compound & system & method & remark & result \\
\hline
a Si vacancy near the interface of Si3N4 on Si(001) & 3.8 Å into the Si from interface 1 & HISS & one site in one model; the defect moves or rebonds away from this site; includes a wider rearrangement of the stack; the carrier is trapped on other atoms nearby; its rebonding leaves an atom further out short of a bond; the same calculation in HSE06 missed its lab check & Fermi energy relative to the Si VBM at which charge states 0 and -1 are equally stable 1.03 eV \\
near-interface H interstitial in Si2N2O/Si(001) & 4.5 Å deep in the amorphous Si2N2O measured from interface #2, number of N bonds 1 for charge +1 e and 1 for charge -1 e & r2SCAN & one site in one model; one charge is only metastable; its depth differs with its charge; the same calculation in HSE06 missed its lab check & Fermi energy relative to the Si VBM at which charge states +1 and 0 are equally stable 3.58 eV \\
near-interface O interstitial in HfO2/Si(001) & 0.5 Å into the amorphous HfO2 from interface 1, the upper (001) face of Si against HfO2, bonded to 1 Hf + 2 Si at charge 0, bonded to 1 Hf + 1 Si at charge -2 & HISS & one site in one model; one charge is only metastable; includes a wider rearrangement of the stack; the defect moves or rebonds away from this site; not converged with the cell's size; the same calculation in HSE06 missed its lab check & Fermi energy relative to the Si VBM at which charge states 0 and -2 are equally stable 1.99 eV \\
an O vacancy with added N near the interface of SiO2 on Si(001) (model 3) & 0.4 Å into the amorphous SiO2 from interface 1 & HISS & one site in one model; the defect moves or rebonds away from this site; its rebonding leaves an atom further out short of a bond; the same calculation in HSE06 missed its lab check & Fermi energy relative to the Si VBM at which charge states +1 and 0 are equally stable 0.99 eV \\
interstitial H near the interfaces of the HfO2/SiO2 stack on Si(110) & 1.8 Å into the amorphous SiO2 from interface 1, the upper (110) face of Si against SiO2, bonded to 1 O at charge +1, bonded to 1 Hf + 1 Si at charge -1 & HSE06 & one site in one model; one charge is only metastable; the H stays a proton, with its electrons on the stack's own atoms; this method missed its lab check & Fermi energy relative to the Si VBM at which charge states +1 and 0 are equally stable 1.32 eV; trap level depth E_c − E_t for the +1/0 transition, relative to E_c of silicon -0.19 eV; E(+1/0) − E_V, with E_V of amorphous SiO2 4.92 eV; E_CBM(a-SiO2) − ε(+1/0) 2.55 eV; E(+1/0) − E_V, with E_V of amorphous HfO2 4.17 eV; E_CBM(a-HfO2) − ε(+1/0) 1.38 eV \\
Si vacancy near the Si4O5N2/Si(001) interface & Δz = 0.6 Å into Si from interface 2, bonded to 2 O, 2 Si & TASK & one site in one model; one charge is only metastable; a nearby site is lower; a lower state of another sort isn't counted; the defect moves or rebonds away from this site; includes a wider rearrangement of the stack; its rebonding leaves an atom further out short of a bond; the same calculation in HSE06 missed its lab check & Fermi energy relative to the Si VBM at which charge states 0 and -1 are equally stable 1.23 eV; Fermi energy relative to the Si VBM at which charge states 0 and -2 are equally stable 1.03 eV \\
As-for-Si substitution at the (Si2O)≡Si• dangling-bond site near Al2O3 on Si(001) & 0.6 Å inside the Si from interface 2, where its bottom (001) surface meets Al2O3 & TASK & one site in one model; the same calculation in HSE06 missed its lab check & Fermi energy relative to the Si VBM at which charge states -1 and -2 are equally stable 0.77 eV \\
interstitial O near the interfaces of the Hf0.5Zr0.5O2/SiO2 stack on Si(001) & 0.3 Å into the amorphous Hf0.5Zr0.5O2 from interface 2, the first interface of SiO2 with Hf0.5Zr0.5O2, bonded to 1 Hf + 1 O + 1 Zr at charge 0, bonded to 1 Si + 1 Zr at charge -2 & HISS & one site in one model; one charge is only metastable; the defect moves or rebonds away from this site; the same calculation in HSE06 missed its lab check & Fermi energy relative to the Si VBM at which charge states 0 and -2 are equally stable -0.76 eV \\
interstitial H near the interface of ZrO2/SiO2 on Si(001) & 0.4 Å into the amorphous ZrO2 from interface 2, the first interface of SiO2 with ZrO2, bonded to 1 O at charge +1, bonded to 2 Zr at charge -1 & HSE06 & one site in one model; includes a wider rearrangement of the stack; its depth differs with its charge; this method missed its lab check & Fermi energy relative to the Si VBM at which charge states +1 and -1 are equally stable 0.66 eV; trap level depth E_c − E_t for the +1/-1 transition, relative to E_c of silicon 0.46 eV; E(+1/-1) − E_V, with E_V of amorphous SiO2 4.13 eV; E_CBM(a-SiO2) − ε(+1/-1) 3.34 eV; E(+1/-1) − E_V, with E_V of amorphous ZrO2 3.76 eV; E_CBM(a-ZrO2) − ε(+1/-1) 1.30 eV \\